With r2SCAN+rVV10 with HSE06 band edges, we obtain for a native Te interstitial (Te_i) in barium tin telluride (Ba5SnTe6) [C2/m, monoclinic] (defect formation energy minimized over growth conditions) (remark: further charges may be stable) a defect formation energy at mid-gap of 1.39 eV. With r2SCAN+rVV10, we obtain for a random substitutional alloy of CdxMg1−xTe (x = 0.114) [F-43m, cubic] a formation enthalpy of -0.97 eV atom⁻¹. Calculations on the (001) surface of C13H14Cl2N2Zn [P21/m] (ending in Cl over 2 H, from the bulk band edges) with r2SCAN+rVV10 yield an ionization energy of 7.28 eV. With r2SCAN+U, we obtain for the (10-11) surface of ilmenite-type MnGeO3 [R-3] (ending in O over Ge) a γ_surf of 1.23 J m-2. With r2SCAN with HSE06 band edges, we obtain for a Cr-on-Li substitution (Cr_Li) in Li3BS3 [Pnma, orthorhombic] (8d site (0.17, 0.51, 0.6)) (remark: further charges may be stable) a charge-state transition level (2+/+) referenced to the VBM of 0.87 eV, a charge-state transition level (2+/+) under the CBM of 3.27 eV, a charge-state transition level (+/0) referenced to the VBM of 2.27 eV, a charge-state transition level (+/0) under the CBM of 1.87 eV, a charge-state transition level (0/-) referenced to the VBM of 3.72 eV and a charge-state transition level (0/-) under the CBM of 0.41 eV. Calculations on the (100) face of PtZn2Al6 intermetallic [Immm, orthorhombic] (top layer PtZn2Al6, then PtZn2Al6) with r2SCAN yield a γ_surf of 1.29 J m-2. Calculations on the (10-10) face of SrAu6In4 intermetallic [P-6, hexagonal] (top layer Au, then Au and In) with r2SCAN yield an electron work function of 4.25 eV. Calculations on a complex of a Mg-on-Zr substitution and a Ta-on-Zr substitution (Mg_Zr–Ta_Zr) in monoclinic ZrO2 with HSE06 (remark: the host may rearrange around Mg_Zr–Ta_Zr(+1)) yield a charge-state transition level (+/-) referenced to the VBM of 1.17 eV and a charge-state transition level (+/-) under the CBM of 4.04 eV. With r2SCAN+rVV10, we obtain for the (111) face of lanthanum aluminum antimonide (La2AlSb4) [P-4m2, tetragonal] (top layer half a plane of Al, then La) a shift of the outer Al atoms toward the vacuum, relative to the slab midplane of -2.80 angstrom. With HSE06, we obtain for the (013) face of CaFeOSe [Pnma, orthorhombic] (top layer O, then Fe, from the bulk band edges) an EA of 2.11 eV. Calculations on Mg hopping between interstitial positions in wurtzite MgTe [P63mc, hexagonal] (ion charge: 2, path: the easiest that leads in all three directions) with r2SCAN+rVV10 on a learned potential's paths yield an activation energy for migration in all three dimensions of 0.70 eV. With r2SCAN+U, we obtain for the (10-1) face of double perovskite Ca2MnWO6 (top layer O, then O, O and Ca) an occupied surface-state level above the bulk VBM of 0.24 eV and an average surface stress (f_xx + f_yy)/2 (positive in tension) of 0.5 N/m. Calculations on a Si-on-Al substitution (Si_Al) in ordered Sc0.125Al0.875N [Cm, monoclinic] (Wyckoff site 4b, x = 0.25, y = 0.25, z = 0.5, growth conditions minimizing the defect formation energy) with r2SCAN with HSE06 band edges (remark: further charges may be stable) yield a formation energy at the VBM for charge state +1 of -3.22 eV and a formation energy at the VBM for charge state -1 of 7.29 eV. With r2SCAN+rVV10, we obtain for GdTe [Fm-3m] a volume per atom of 29.7 Å³/atom. Calculations on the (111) surface of Zr3Zn3N [Fd-3m] (ending in 3 Zr over ZnN3 and, on the other side, ending in 3 Zn over 3 Zr) with r2SCAN yield a surface energy γ̄ (mean of top and bottom surfaces) of 1.80 J m-2 and an average tensile surface stress (τ_11 + τ_22)/2 of 2.6 N/m. With HSE06, we obtain for a Cl-on-O substitution (Cl_O) in MgSeO4 [Cmcm, orthorhombic] (crystallographic site 8f, atomic coordinates (0, 0.24, 0.04)) a charge-state transition level (+/0) referenced to the VBM of 2.83 eV, a charge-state transition level (+/0) under the CBM of 2.52 eV, a charge-state transition level (0/-) referenced to the VBM of 3.10 eV and a charge-state transition level (0/-) under the CBM of 2.25 eV. Calculations on a Mg-on-Zr antisite defect (Mg_Zr) in magnesium zirconium oxide (Mg6ZrO8) [Fm-3m, cubic] with r2SCAN with HSE06 band edges (remark: further charges may be stable; The perfect crystal gains by a distortion that a defect or a carrier set off in another calculation, so it is probably unstable at 0 K, and these numbers are for the undistorted form) yield a full width at half maximum of the emission band at 300 K for electron capture at charge -1 of 0.74 eV. Calculations on F on Te's site in CaAgSbTe3 [P21/m] (site 2e at 0.58 0.25 0.34, in the growth that favours it most) with r2SCAN+rVV10 with HSE06 band edges yield a formation energy at the VBM for charge state +1 of 1.05 eV, a formation energy at the VBM for charge state 0 of 1.82 eV, a formation energy at the VBM for charge state -1 of 2.18 eV, a formation energy at the VBM for charge state -2 of 3.36 eV and a formation energy at the VBM for charge state -3 of 3.39 eV. Calculations on the (100) surface of V5S8 [C2/m] (ending in VS2 over VS2, from the bulk band edges) with r2SCAN yield an EA of 5.40 eV. Calculations on calcium vanadium oxide (CaV4O10) [Aem2, orthorhombic] with r2SCAN yield a formation enthalpy of -2.70 eV atom⁻¹. With r2SCAN+rVV10, we obtain for a random substitutional alloy of WxTe1−xS2 (x = 0.744) [R3m, rhombohedral] a volume per atom of 20.0 Å³/atom. With r2SCAN+rVV10 with HSE06 band edges, we obtain for an O-on-Cl substitution (O_Cl) in silver gold chloride (AgAuCl4) [C2/c, monoclinic] (crystallographic site 8f, atomic coordinates (0.12, 0.02, 0.41)) a charge-state transition level (+/0) referenced to the VBM of 0.40 eV, a charge-state transition level (+/0) under the CBM of 1.38 eV, a charge-state transition level (0/-) referenced to the VBM of 1.57 eV and a charge-state transition level (0/-) under the CBM of 0.20 eV. Calculations on a Li vacancy (V_Li) in Li3Zn2SbO6 [C2/m, monoclinic] (Wyckoff position 2a (0, 0, 0)) with r2SCAN with HSE06 band edges (remark: further charges may be stable) yield a charge-state transition level (0/-) referenced to the VBM of 1.04 eV and a charge-state transition level (0/-) under the CBM of 3.51 eV. With r2SCAN+rVV10, we obtain for a neutral In vacancy in AgInTe2 [I-42d] (In-rich) a defect formation energy of 2.75 eV.